Calculated properties

## monoclinic Mg₃Cd₄SeTe₆ in Cm, No. 8
HSE06@PBE results
calculated energy band gap: 2.02 eV

## trigonal Na₂LiGa₃S₃Se₃ in P31m, No. 157, P31m ordering, 67% unlike pairs
DFT (PBE) results
calculated energy band gap: 0.97 eV

## orthorhombic AgCuFeO₂ (silver copper iron oxide) in Pnma, No. 62
PBE+U results
formation enthalpy: -0.86 eV/atom

## orthorhombic SnGe₂N₄ in Imma, No. 74
PET-OMAD-S (machine-learned potential) results
remark: without LO-TO splitting
ω_max(Γ): 770 cm^-1

## orthorhombic Co₂AlSb (cobalt aluminum antimonide) in Pmn2₁, No. 31
DFT-LDA results
remark: doubtful: it includes the strain energy of another functional's geometry
formation enthalpy: -0.17 eV/atom

## γ′-Fe4C in Pm-3m
r2SCAN meta-GGA results
net spin moment: 2.08 μ_B/atom

## orthorhombic YSc₂InN₄ (yttrium scandium indium nitride) in Pmm2, No. 25, +2% isotropic strain within the (001) plane
WC results
electron effective mass: 0.26 m_e

## chalcopyrite LiInS₂
PET-OMat-S+D3(BJ) (machine-learned potential) results
Voigt–Reuss–Hill shear modulus: 16.88 GPa
E_VRH: 44.66 GPa
C11: 52.94 GPa
C12: 33.54 GPa
C13: 36.91 GPa
C33: 59.06 GPa

## trigonal MnPtTe₂ (manganese platinum telluride) in P3̄m1, No. 164
PET-OMat-S (machine-learned potential) results
Voigt–Reuss–Hill shear modulus: 14.23 GPa
E_VRH: 40.31 GPa
C11: 106.5 GPa
C12: 76.28 GPa
C13: 63.95 GPa
C33: 101.5 GPa

## tetragonal Hf₂SeSCl₄ in P4/mmm, No. 123
DFT (PBE) results
ρ_calc: 3.975 g cm⁻³
avg. NN distance rNN: 2.498 Å
cell length a: 5.063 Å
c-axis length: 19.88 Å
mean distance between the chlorine site and the 2 closest atoms: 2.531 Å

## trigonal TiZr₂N₃ (titanium zirconium nitride) in P3̄m1, No. 164
DFT (PBE) results
formation enthalpy: -1.72 eV/atom

## Ta3Nb3Ga2 in Pmm2, -2% uniaxial strain along [100]
PET-OMAD-S (machine-learned potential) results
energy relative to the unstrained structure: 5.536 meV atom⁻¹
uniaxial stress (tension positive): -5.351 GPa

## tetragonal RbMnTe₂ (rubidium manganese telluride) in I4̄m2, No. 119, +1% isotropic strain within the (100) plane
DFT (PBEsol) results
near-Fermi-level density of states (DOS, window half-width ≈ 0.2 eV): 0.412 states/eV per atom
mean Fermi speed: 3.719 10⁵ m/s
electron spin polarization in an energy window around EF: 99.99 %
max. atomic spin moment ms: 3.999 Bohr magnetons

## Rh2Cu in I4/mcm, +1.5% biaxial strain in the (100) plane
DFT (PBE) results
net spin moment: 0.61 μ_B/atom

## monoclinic Co₃PdSiGe in Pm, No. 6
revPBE results
near-Fermi-level density of states (DOS, window half-width ≈ 0.4 eV): 0.843 states/eV per atom
electron spin polarization in an energy window around EF: -39.97 %
max. atomic spin moment ms: 0.923 Bohr magnetons

## ScCu2GaO4 in P-3m1
MACE-MPA-0 (machine-learned potential) results
C44: 25.57 GPa
νH: 0.344
vL (polycrystal): 6.119 km/s
polycrystalline shear wave velocity: 2.984 km/s
θD^el: 431.0 K